Formula & Symmetry & Case & Method & Remark & Result \\
\hline
intermetallic Sc$_{4}$HfNi$_{5}$ (110) & P4/mmm & d$_{slab}$ = 8.8 Å & DFT (r2SCAN) & - & density of states within about 0.2 eV of the Fermi energy 0.672 states/eV per atom \\
intermetallic Pt$_{4}$Ag (110) & I4/m & d$_{slab}$ = 13.3 Å & DFT-PBEsol & - & density of states within about 0.2 eV of the Fermi energy 1.436 states/eV per atom \\
NbPd & P4/mmm & (110) surface, 5.9 Å film & DFT-PBEsol & - & density of states within about 0.2 eV of the Fermi energy 0.894 states/eV per atom \\
palladium copper phosphide Pd$_{7}$CuP$_{2}$ & I4/mmm & - & hybrid DFT (HSE06) & doubtful & density of states within about 0.2 eV of the Fermi energy 0.355 states/eV per atom \\
platinum zinc silicide Pt$_{7}$ZnSi$_{2}$ & I4/mmm & (100) surface plane, d$_{slab}$ = 3.9 Å & hybrid DFT (HSE06) & - & density of states within about 0.2 eV of the Fermi energy 0.256 states/eV per atom \\
Ni3ZnAl2 & P4/mmm & (110) surface, 8.1 Å film & DFT-PBEsol & - & density of states within about 0.2 eV of the Fermi energy 0.481 states/eV per atom \\
intermetallic CaRu$_{4}$Sn$_{6}$ (001) & I$\bar{4}$2m & d$_{slab}$ = 4.9 Å & r²SCAN+SOC & doubtful & density of states within about 0.2 eV of the Fermi energy 1.013 states/eV per atom \\
intermetallic CaIrSn (100) & P4/nmm & d$_{slab}$ = 8.8 Å & TASK & - & density of states within about 0.2 eV of the Fermi energy 0.312 states/eV per atom \\
MgIr4 & I4/m & (110) surface, 4.3 Å film & DFT (r2SCAN) & - & density of states within about 0.2 eV of the Fermi energy 0.932 states/eV per atom \\
Sr (111) & Im$\bar{3}$m & d$_{slab}$ = 13.5 Å & PBEsol+D3(BJ) & - & density of states within about 0.2 eV of the Fermi energy 1.540 states/eV per atom \\
Ta5Ga3 & - & (100) film, about 10 Å thick, with Ge for the outermost Ga & hybrid DFT (HSE06) & - & density of states within about 0.2 eV of the Fermi energy 0.483 states/eV per atom \\
CoCu2 & I4/mmm & (001) surface, 5.5 Å film & DFT (LDA) & - & density of states within about 0.2 eV of the Fermi energy 0.933 states/eV per atom; spin polarisation near the Fermi level -63.02 %; maximum atom-resolved spin moment 1.634 μB \\